Calculated properties

Crystal, Space group, Case, Functional, Remark, Formation energy [eV per atom], measured
Zn2SSe, Cm, -, GGA-PBEsol, -, -0.74, -
Ga2NP, P3m1, -, GGA-PBE, -, -0.18, -
CsPbBr2Cl, P4/mmm, -, GGA-PBE, -, -1.45, -
ScIn2Al3Mg3O12, Cm, -, DFT-LDA, doubtful: it includes the strain energy of another functional's geometry, -2.95, -
α-ScHO2, Pnma, -, MACE-MPA-0+D3(BJ) (machine-learned potential), -, -2.84, "ScHO2 (orthorhombic): formation enthalpy = -1093.3 kJ/mol, or -2.8328 eV/atom (298 K)"
W3MoS5Te3, Pm, -, SevenNet-0 (machine-learned potential), doubtful: it includes the strain energy of another functional's geometry, -0.61, -
La2LuScO6, R3, -, GGA-PBEsol, -, -3.48, -
Bi2TaNbSe8, -, sheet, PET-OMAD-S+D3(BJ) (machine-learned potential), -, -0.28, -
NiAs-type SnCu, -, -, PBE+D3(BJ), -, 0.01, -
CsKSiF6, F-43m, -, DFT-LDA, -, -3.39, -
Cs2PbGeI6, Pmc2_1, -, SevenNet-0 (machine-learned potential), -, -1.09, -
NaAgO, F-43m, -, GGA-PBE, doubtful: it includes the strain energy of another functional's geometry, -0.52, -